{"compound": "ErRbO2(11-20)", "space_group": "R-3m", "system": "film thickness 3.4 Å", "method": "MS1", "net magnetic moment μ [Bohr magnetons per atom]": 0.75}
{"compound": "Au3TiMg2", "space_group": "P4/mmm", "method": "OFR2", "net magnetic moment μ [Bohr magnetons per atom]": 0.16}
{"compound": "In5PdDy3", "space_group": "P-62m", "method": "GGA-PBEsol", "net magnetic moment μ [Bohr magnetons per atom]": 1.58}
{"compound": "Cu2Ni3Co(0001)", "space_group": "P-3m1", "system": "film thickness 18.2 Å", "method": "r²SCAN", "net magnetic moment μ [Bohr magnetons per atom]": 0.63}